{"formula": "tin sulfide (SnS)", "sg": "Pnma, orthorhombic", "xc": "HSEsol", "computed energy band gap [eV]": 1.05, "experiment": "band gap 1.09 eV (Pnma)"}
{"formula": "K3LiCuSiAs3", "sg": "P-6, hexagonal", "case": "start: r²SCAN", "xc": "GW (G0W0@r²SCAN)", "computed energy band gap [eV]": 0.74}
{"formula": "ZnPtO2", "sg": "P42/mmc", "xc": "HSE06", "computed energy band gap [eV]": 1.78}
{"formula": "thallium vanadium oxide (Tl3VO4)", "sg": "I-43m, cubic", "xc": "DD-r²SCANH with spin-orbit coupling", "computed energy band gap [eV]": 3.27}
{"formula": "zinc-blende BeSe", "sg": "F-43m", "xc": "evGW0", "computed energy band gap [eV]": 4.37, "experiment": "band gap 4.0 eV"}
{"formula": "Mg2GeO4", "sg": "Imma", "xc": "r2SCAN", "computed energy band gap [eV]": 3.80, "experiment": "Mg2GeO4 (spinel, Fd-3m): optical gap 5.1 eV (film, spectroscopic ellipsometry)"}
{"formula": "LaHfSi4C2N5", "sg": "Cmc21", "xc": "HSE06", "computed energy band gap [eV]": 2.02}
{"formula": "Ag4AsSe4I", "sg": "I-4, tetragonal", "xc": "HSE06", "computed energy band gap [eV]": 1.02}
{"formula": "RuTeSe", "sg": "P213, cubic", "xc": "HSE06", "computed energy band gap [eV]": 1.28}
{"formula": "CaMnSiS4", "sg": "Cmcm", "xc": "HSE06", "computed energy band gap [eV]": 2.86}
{"formula": "ordered Cs0.5K0.5I", "sg": "P4/nmm, tetragonal", "xc": "G0W0 with spin-orbit coupling", "computed energy band gap [eV]": 6.12}
{"formula": "lithium palladium silicide (Li2PdSi)", "sg": "P42/mmc, tetragonal", "xc": "r2SCAN", "computed energy band gap [eV]": 0.00}
{"formula": "lutetium tantalum carbide (LuTaC2)", "sg": "R-3m, rhombohedral", "xc": "r2SCAN", "computed energy band gap [eV]": 0.00}
{"formula": "SbOF", "sg": "P212121, orthorhombic", "xc": "HSE06", "computed energy band gap [eV]": 4.73}
{"formula": "BaGa3AlThN6", "sg": "P1, triclinic", "case": "start: r²SCAN", "xc": "GW (G0W0@r²SCAN)", "computed energy band gap [eV]": 3.61}
{"formula": "ordered Mg0.5Zn0.5O", "sg": "Cmmm, orthorhombic", "xc": "r2SCAN", "computed energy band gap [eV]": 2.58, "experiment": "Mg0.5Zn0.5O (alloy): band gap 4.5 eV (film, metastable solid solution)"}